Computed values

| Crystal | Case | Functional | Remark | Result |
|---|---|---|---|---|
| trivalent carbon defect bonded to three silicon atoms near the interface of SiO₂ on the polar faces of 4H-SiC | 0.8 Å into the 4H-SiC from interface 2, the C face, (000-1), of 4H-SiC against SiO2, total charge 0, reaction: C• + H2O → C-OH + H | RPBE | one path at one site in one model; the released atom ends up bonded, not free; an end point may not be fully relaxed; not checked against measurements | reverse barrier 0.82 eV |
| rutile TiO2 with 1 Al for Ti and 1 interstitial Li in 16 formula units | lowest arrangement found, stress-free, space group Cm, the ideal rutile cell's axes a ≤ b, single domain at 0 K and fixed strain | LDA | the same calculation in r2SCAN+rVV10 missed its lab check; the rutile cell can't hold a distortion that may lower it; undoped rutile TiO2 comes out much too soft | ΔD/(ε0 ΔE) along c between E = ±1 MV/cm 133; induced polarisation along the c axis at 1 MV/cm 11.67 μC/cm2; stored energy density at 1 MV/cm along the c axis 5.75 J/cm³ |